Calculated properties

CsTlF2 (No. 123), in the CsKF2 lattice by DFT (PBEsol) (remark: without LO-TO splitting) → highest optical phonon frequency at Γ 201 cm⁻¹